crystal  space group  case  method  remark  result
monoclinic HfO2  No. 14  H–Nb complex (H_{i}–Nb_{Hf}), M_tot = 1 μ_B at q = +1, M_tot = 0 μ_B at q = 0, metastable state at q = +1  HISS + one-dimensional multiphonon theory with HSE06 coupling  a lower electronic state was found; one vibration describes it poorly; near or past the s-wave limit, so it only shows fast capture; such values missed their lab check badly, and real capture can be far faster  direct multiphonon-emission cross section for conduction-band electron capture at 300 K, q = +1 2.5e-12 cm²
4H-SiC  P63mc  Cl on C's site next to a vacancy of Si, on the hexagonal site of C and the quasi-cubic site of Si, net spin 1 μB at charge 0 and 0 μB at charge -1  DD-r2SCAN + one-dimensional multiphonon theory with HSE06 coupling  from an extrapolated curve; other routes probably dominate; such values missed their lab check badly, and real capture can be far faster  direct nonradiative multiphonon hole capture cross section at T = 300 K, initial charge state -1 2.7e-23 cm²
wurtzite AlN  No. 186  H–Sc complex (H_{i}–Sc_{Al}), M_tot = 0 μ_B at q = +1, M_tot = 1 μ_B at q = 0, metastable state at q = +1  HSE06 + one-dimensional multiphonon theory  one charge is never the lowest (negative U); the carrier moves to other atoms on the way, and a lower barrier may exist; one vibration describes it poorly; other routes probably dominate; such values missed their lab check badly, and real capture can be far faster  direct multiphonon-emission cross section for conduction-band electron capture at 300 K, q = +1 1.3e-17 cm²; direct multiphonon-emission cross section for conduction-band electron capture at 150 K, q = +1 2.5e-17 cm²; direct multiphonon-emission cross section for conduction-band electron capture at 450 K, q = +1 8.5e-18 cm²; C_n (300 K, direct multiphonon capture, defect charge q = +1 before capture) 2.7e-10 cm³/s; E_σ for electron capture near 300 K, initial charge state q = +1 -0.03 eV